Computed values

Task: estimate the HSE06 on r2SCAN geometries result for an ordered substitutional alloy with Al occupying 1/6 of the Ga sites in GaN (#186) (wurtzite structure, neutral Ga5AlN6 cell of symmetry P31m, in tension along [0001], other stresses relaxed) (remark: not checked against measurements; earlier instabilities weren't tested).
Answer: ideal tensile strength (ITS) estimate at the critical strain from r2SCAN 36.1 GPa

Q: What does optB88-vdW//rev-vdW-DF2 give for δ-Ni₂Si(100) slab (cell axes b < a < c) with Ni termination and a NH₃ adsorbate layer (1.05 nm² cell) (remark: not checked against measurements)?
A: The mean energy of adsorption per adsorbed species at 6.7 nm⁻² (more negative = stronger binding, zero = unbound) is -0.65 eV.

Task: estimate the r²SCAN result for an added molybdenum atom in borosilicate glass with B:Si = 4:15 (charge 0, mean over cells) (remark: not checked against measurements; the glass is a bond-switching model).
Answer: energy barrier to migrate 10 Å from the most stable site 1.83 eV

Q: What does r2SCAN-D4//PBE0-D3(BJ) give for the gas-phase reaction [Ga(OtBu)3]2 → 2 Ga(OtBu)3 (remark: not checked against measurements)?
A: The ΔH_298K of dissociation is 193.8 kJ/mol.